r²SCAN predicts that AgBaF5 (P-1) has an a of 4.356 Å, a cell length b of 6.838 Å, a lattice parameter c of 7.679 Å, a density ρ of 5.130 g/cc, a mean nearest-neighbour distance of 2.114 Å and a shortest interatomic distance d_min of 1.915 Å.

EAM (force field) gives a (001) slab of NiPt6Co5 (Immm) (5.6 Å film) a surface energy γ of 2.5 J/m2.

HSE06 predicts that a neutral Cu interstitial in SrCu3O4 (Cmmm) (32-atom cell, from the pure elements) (remark: doubtful: it includes the strain energy of another functional's geometry) has a defect formation enthalpy ΔHf of 2.6 eV.

MACE-MPA-0 (machine-learned potential) gives Hg8CdMgS8Se2 (C2) a formation energy per atom of -0.3 eV/atom.

r²SCAN gives Al2Mo2TaW3 (Pmm2) a bulk modulus B0 of 244 GPa.

HISS gives Na3CoO2 (P42/mnm) a computed E_gap of 2.7 eV.

PET-OMAD-S (machine-learned potential) predicts that a neutral Pb vacancy defect in Sn2CdPbTe4 (P2/m) (32-atom cell, from the pure elements) has a defect formation enthalpy ΔHf of 1.1 eV.

LDA gives a (001) slab of Sn2Zn2Y (Cmcm) (4.3 Å film) (remark: doubtful) a density of states within about 0.2 eV of the Fermi energy of 0.678 states/eV per atom.

HSE06 predicts that a neutral Ag vacancy in CsAgSiAs2 (C2/m) (30-atom cell) (remark: doubtful) has a net magnetic moment of the simulation cell (spin only) of 1 μB.

HSE06 gives a (110) slab of CuPtCo (P4mm) (7.6 Å film) a computed E_gap of 0.0 eV.

r2SCAN+SOC gives a (001) slab of Zr2Si (I4/mmm) (7.6 Å film) a density of states within about 0.2 eV of the Fermi energy of 1.103 states/eV per atom.

HISS predicts that Co2GdB2 (I4/mmm) has a computed E_gap of 0.0 eV.

HSE06 gives Cu substituting for Zn (10-fold site) in LaNi4Zn8 (C2/m) (1 in 16) a density of states within about 0.4 eV of the Fermi energy of 0.426 states/eV per atom.

HSE06 predicts that a Sb substitutional on Mo in delta1-MoN (25% Sb) has a density of states within about 0.4 eV of the Fermi energy of 0.304 states/eV per atom.

PBEsol predicts that a (100) slab of HoSF (P4/nmm) (5.6 Å film) has a max. atomic spin moment ms of 3.788 μB.

LDA predicts that a Si substitutional on As (site 6 of 6) in AlGaBAs3 (Pm) (1 in 24) (remark: doubtful: it includes the strain energy of another functional's geometry) has a substitutional energy of 0.7 eV.

PET-OMat-S (machine-learned potential) gives a Co substitutional on Ir in In9Ir2Ba (P6/mmm) (1 in 4) a substitutional energy of 0.6 eV.

vdW-DF3-opt2 gives a (010) slab of Ni3Pd2GeSi3 (Amm2) (16.1 Å film) a density of states within about 0.2 eV of the Fermi energy of 0.488 states/eV per atom.

HSE06 gives an Ag substitutional on Mg in Ga2MgCa (P4/mmm) (1 in 8) a substitutional energy of 0.4 eV.

r²SCAN predicts that the (11-20) surface of TaVCrC2 (R3m) (4.5 Å film) has a work function of 3.8 eV.

HSE06 predicts that a (11-20) slab of CuAgF6 (R-3) (7.9 Å film) has a magnetization M of 0.0 Bohr magnetons per atom.

r²SCAN gives a (100) slab of MoGeSi (P4/nmm) (5.1 Å film) a density of states within about 0.2 eV of the Fermi energy of 0.639 states/eV per atom.

OFR2 predicts that Sn3Zn4AuSr2 (P-4m2) has a density of states within about 0.4 eV of the Fermi energy of 0.339 states/eV per atom.

PET-MAD-S 1.6 (machine-learned potential) gives neutral S on the Te site (site 2 of 5) in Mo3WS3Te5 (Pm) (24-atom cell, from the pure elements) (remark: doubtful: it includes the strain energy of another functional's geometry) a defect formation enthalpy ΔHf of -1.0 eV.